Formula; Symmetry; Functional; Remark; Energy of mixing from FeNiB and CoNiB in the Fmmm structure [meV/atom]
FeCoNi2B2; Fmm2, #42; vdW-DF-cx; doubtful: it includes the strain energy of another functional's geometry; 11.65
Fe3CoNi4B4; Amm2, #38; LAK; doubtful: it includes the strain energy of another functional's geometry; -15.98